Calculated properties

r²SCAN run on Nb2 Sb1 Zr1 (space group Cmcm) finished: formation enthalpy = -0.5 eV per atom
r²SCAN run on VW3Cr4 (space group P4/mmm) finished: formation enthalpy = 0.1 eV per atom
r²SCAN run on La5 Ni1 Pb3 (space group P6_3/mcm) finished: formation enthalpy = -0.7 eV per atom
r²SCAN+U run on Fe3 Li5 O10 Sn2 (space group P-1) finished: formation enthalpy = -1.9 eV per atom
r²SCAN run on YHf2Sn (space group Cmcm) finished: formation enthalpy = -0.5 eV per atom
r²SCAN run on Cs3Cm(PO4)2 (space group P-3m1) finished: formation enthalpy = -2.7 eV per atom
r²SCAN+rVV10 run on Ag1 Cs1 Te2 Tl2 (space group Pmc2_1) finished: formation enthalpy = -0.5 eV per atom
r²SCAN+rVV10 run on C26H24N6O8 (space group P-1) finished: formation enthalpy = -0.2 eV per atom